Simulation summary

Calculations on Zr3Pb2B4 [P-3m1] with r2SCAN+rVV10 yield a density ρ of 8.83 g cm⁻³, a decomposition energy ΔE_d (compound minus competing phases) of 83 meV per atom, a cohesive energy (E_coh) of 6.21 eV atom⁻¹ and a DOS(E_F) of 0.26 per eV per atom.
Calculations on bismuth arsenate (BiAsO4) [C2/c] with r²SCAN yield a formation energy of -1.3 eV atom⁻¹. In the lab, BiAsO4 (phase not stated) shows a formation enthalpy of -795.21 kJ/mol (298.15 K).